Simulation summary

two-layer pseudowollastonite (monocalcium silicate) in C2/c, monoclinic, B-on-Si substitution (B_Si) (site 1 of 2), site fraction 1/6 by DFT (PBEsol) => net spin moment of the cell 1 μB, largest spin moment on one atom 0.324 μB
FeGa3 in P42/mnm, Zr substituting for Ga (2-fold site), 1 in 24 by DFT (PBEsol) (remark: doubtful: the moment doesn't fit the electron count, so bands are partly filled on this k-mesh) => net spin moment of the cell 0.837 μB, largest spin moment on one atom 0.170 μB